Simulation summary

Crystal  Space group  Case  measured  Theory  Remark  Result
Ge2Sb4Se3Te5  Cm  I substitutional on Se (next to 3 Sb), substitution level 1/9  -  HSE06  doubtful: it includes the strain energy of another functional's geometry  substitution energy 0.46 eV
CaLaNiCu  Amm2  (010) surface, 7.9 Å film  -  rev-vdW-DF2  doubtful: it includes the strain energy of another functional's geometry  γ_surf 1.04 J m⁻²
TiRuCoAl  F-43m  -  -  PBEsol  -  formation energy -0.73 eV atom⁻¹
InGaS2  Cm  two-dimensional (2D) nanosheet, 1 layer thick  -  mBEEF  -  computed direct band gap 2.895 eV
Bi4Sb2SeTe8  P3m1  neutral Sb self-interstitial, 45-atom supercell, referenced to the pure elements  -  HSE06+D3(BJ)  doubtful: it includes the strain energy of another functional's geometry  ΔEf 2.01 eV
LiAcSbH  P3m1  neutral Li self-interstitial, 32-atom supercell, referenced to the pure elements  -  BEEF-vdW  doubtful  ΔEf 1.55 eV
Sn4PtS5Se5  Cm  -  -  r²SCAN+D3(BJ)  -  average layer-to-layer distance 6.031 Å
LiO  P4_2/mnm  Mg substitutional on Li, substitution level 1/16  -  LAK  -  total magnetic moment per cell 1 μ_B; maximum atom-resolved spin moment 0.439 μ_B
Li2MnBr4  Cmmm  Se substitutional on Br (5-fold site), substitution level 1/16  -  PBEsol  -  total magnetic moment per cell 19 μ_B; maximum atom-resolved spin moment 4.467 μ_B
MgN6  Fddd  -  -  PET-OMAD-S (machine-learned potential)  doubtful: it relaxed to a cell whose proportions differ from the given one's by over 8%  atomic volume 17.8 Å^3/atom
Zr4PtGa3  Pmm2  neutral Ga-on-Pt antisite, 32-atom supercell, referenced to the pure elements  -  PBEsol  -  ΔEf 0.73 eV
SnGeSe3  P2_1/c  two-dimensional (2D) nanosheet, 1 layer thick  -  LDA  -  computed direct band gap 1.501 eV
In2Ga2S3Se  Cm  two-dimensional (2D) nanosheet, number of layers: 2  -  SCAN  doubtful  ionisation energy 6.25 eV
Mg2SnSiP4  I-4  Bi substitutional on Sn, substitution level 1/8  -  r²SCAN+rVV10  -  total magnetic moment per cell 1 μ_B; maximum atom-resolved spin moment 0.116 μ_B
Hf2Sn  Cmcm  -  -  TM  -  near-Fermi-level density of states (DOS, window half-width ≈ 0.4 eV) 0.631 states/eV per atom
KNaZnO2  C2/c  (001) surface plane, slab thickness = 8.9 Å  -  LDA  doubtful: it includes the strain energy of another functional's geometry  γ_surf 0.62 J m⁻²
PtPb2  I4/mcm  -  -  r2SCAN  -  unit-cell parameter a 6.998 Å; lattice parameter c 5.836 Å; crystallographic density Dx 14.16 g cm⁻³; average nearest-neighbour interatomic distance 2.975 Å; minimum interatomic distance 2.918 Å
CaPt3B  P-6m2  neutral O interstitial, 30-atom cell  -  HSE06  -  near-Fermi-level density of states (DOS, window half-width ≈ 0.4 eV) 0.216 states/eV per atom
BaSrZnSeO6  F-43m  -  -  LAK  -  average electron effective mass 0.21 m_e
chalcopyrite LiAlTe2  -  (110) surface plane, slab thickness = 15.7 Å  -  TASK  -  EA 2.80 eV
BaPd2Ag4  I4/mmm  (100) surface plane, slab thickness = 3.5 Å  -  LDA  doubtful: it includes the strain energy of another functional's geometry  γ_surf 1.47 J m⁻²
YAlO3  -  thin (010)-oriented layer, ca. 11 Å thick, in the ordered crystal's own setting, outermost O sites occupied by Se  -  HISS  -  computed band gap 2.19 eV
Sc4Ir2Au  R-3m  -  -  r²SCAN-L  -  near-Fermi-level density of states (DOS, window half-width ≈ 0.4 eV) 0.566 states/eV per atom
Cs2CuAuBr6  I4/mmm  (100) surface, 3.8 Å film  -  HSE06  -  computed direct band gap 1.479 eV
rhombohedral LiNbO3  R3c  Ru substitutional on Li, dopant: Ru, 25%  undoped LiNbO3 (R3c): band gap = 4.19 eV (ultraviolet reflectivity)  AM05  -  computed largest energy gap near the Fermi level 1.456 eV; computed energy gap between occupied and unoccupied states 0.000 eV
NbFe2  Fd-3m  neutral Nb vacancy, in the iron-rich limit, using a cell of 24 atoms  -  BEEF-vdW  doubtful: it includes the strain energy of another functional's geometry  ΔEf 2.50 eV
AgZn2AlO4  I-42m  N substitutional on O, substitution level 1/20  -  SevenNet-0 (machine-learned potential)  -  substitution energy 3.79 eV
TiSi  -  thin (010)-oriented layer, thickness t ≈ 8 Å  -  WC  -  near-Fermi-level density of states (DOS, window half-width ≈ 0.2 eV) 0.846 states/eV per atom
FrCrSe2  -  thin (11-20)-oriented layer, ca. 8 Å thick, in the ordered crystal's own setting, outermost Fr sites occupied by Na  -  HISS  -  maximum atom-resolved spin moment 3.283 μ_B
MnS2O6F2  P-3  two-dimensional (2D) nanosheet, 1 layer thick  -  rVV10  -  cleavage energy Ecl 0.20 J m⁻²
PdGaO2  R-3m  -  -  vdW-DF3-opt2  -  near-Fermi-level density of states (DOS, window half-width ≈ 0.2 eV) 0.123 states/eV per atom
InAlS2  I4/mcm  (100) surface, 7.8 Å film  -  LDA  -  γ_surf 0.30 J m⁻²